## gas-phase reaction NbBr5 + NH3 → NbBr4(NH2) + HBr
r²SCAN-D4//PBE0-D3(BJ) results
remark: not checked against measurements
reaction enthalpy at 298 K: 29.7 kJ mol⁻¹

## the gas-phase reaction Al(CH3CH(CH2)CH3)2Br → Al(CH3CH(CH2)CH3)2 + Br
RPBE//PBE0-D3(BJ) results
remark: not checked against measurements
reaction enthalpy at 298 K: 407.6 kJ mol⁻¹

## gas-phase reaction HCOOH → COOH + H
r²SCAN-D4//PBE0-D3(BJ) results
remark: not checked against measurements
reaction enthalpy at 298 K: 394.1 kJ mol⁻¹

## the gas-phase reaction AlH2(dmap) → AlH2(CH3NCH2CH(CH3)O) + CH3, dmap: 1-dimethylamino-2-propoxide
CCSD(T)//PBE0-D3(BJ) results
remark: not checked against measurements
reaction enthalpy at 298 K: 331.3 kJ mol⁻¹

## the gas-phase reaction SbEt3 + NH3 → SbEt2(NH2) + C2H6
r²SCAN-D4//PBE0-D3(BJ) results
remark: not checked against measurements
reaction enthalpy at 298 K: -19.2 kJ mol⁻¹

## the gas-phase reaction Ti(N(CH3)2)2Cl2 → Ti(CH3NCH2)(N(CH3)2)Cl2 + H
optB88-vdW//PBE0-D3(BJ) results
remark: not checked against measurements
reaction enthalpy at 298 K: 339.2 kJ mol⁻¹

## gas-phase reaction C6H5NH2 + Si(OH)(OSiH3)3 → H2O + Si(OSiH3)3(NHC6H5), second reactant: a molecular model of a lone silanol; surface modeled: silica
ωB97M-V//ωB97X-D3(BJ) results
remark: not checked against measurements
enthalpy of reaction at 298 K: 34.1 kJ mol⁻¹
ΔGr at 1 bar and 100 °C: 52.4 kJ mol⁻¹
ΔGr at 1 bar and 200 °C: 57.6 kJ mol⁻¹
ΔGr at 1 bar and 300 °C: 62.9 kJ mol⁻¹
ΔGr at 1 bar and 400 °C: 68.3 kJ mol⁻¹

## HfF4 + SiH2Cl2 → Hf(SiHCl2)F3 + HF (silylation, gas phase)
PBE0-D3(BJ)//ωB97X-D3(BJ) results
remark: not checked against measurements
enthalpy of reaction at 298 K: 206.6 kJ mol⁻¹

## the gas-phase reaction RhO2 → Rh + O2
optB88-vdW//PBE0-D3(BJ) results
remark: not checked against measurements; spin-orbit coupling is treated only roughly; a ground state's spin is unsure
reaction enthalpy at 298 K: 419.7 kJ mol⁻¹

## the gas-phase insertion Zn(CH3)2 + SiCl2 → Zn(SiCl2CH3)(CH3)
r²SCAN-D4//ωB97X-D3(BJ) results
enthalpy of reaction at 298 K: -197.6 kJ mol⁻¹

## gas-phase abstraction Rh(EtCp)(chd) + H → Rh(cyclo[C(CHCH3)CHCHCHCH])(chd) + H2, chd: 1,3-cyclohexadiene
PBE0-D3(BJ)//ωB97X-D3(BJ) results
remark: the same calculation in ωB97M-V missed its lab check on transition metals' reaction enthalpies
enthalpy of reaction at 298 K: -60.6 kJ mol⁻¹

## gas-phase reaction NbO(OtBu)3 → NbO(OH)(OtBu)2 + Me2C=CH2
ωB97M(2)//PBE0-D3(BJ) results
remark: not checked against measurements
reaction enthalpy at 298 K: 80.7 kJ mol⁻¹

## the gas-phase reaction RuI3 + H2 → RuHI2 + HI
PBE0-D3(BJ) results
remark: not checked against measurements
reaction enthalpy at 298 K: 63.0 kJ mol⁻¹
reaction entropy at 298 K and 1 bar: 27 J/(mol K)

## the gas-phase abstraction Co(acac)2 + H → Co(CH3C(O)CHC(CH2)O)(acac) + H2, acac: acetylacetonate
PBE0-D3(BJ)//ωB97X-D3(BJ) results
remark: the same calculation in ωB97M-V missed its lab check on transition metals' reaction enthalpies
enthalpy of reaction at 298 K: -37.8 kJ mol⁻¹

## gas-phase reaction MoOF4 + Si(NH2)3 → MoOF3 + SiF(NH2)3, second reactant: a molecular model of a K centre, which is a threefold Si with an unpaired electron; surface modeled: silicon nitride
CCSD(T)//ωB97X-D3(BJ) results
remark: not checked against measurements; the pair has a much lower bound form, so the molecule may stay on the site instead
enthalpy of reaction at 298 K: -264.1 kJ mol⁻¹

## the gas-phase reaction Mg(NHtBu)2 → Mg(NH2)(NHtBu) + Me2C=CH2
r²SCAN-D4//PBE0-D3(BJ) results
remark: not checked against measurements
reaction enthalpy at 298 K: 62.8 kJ mol⁻¹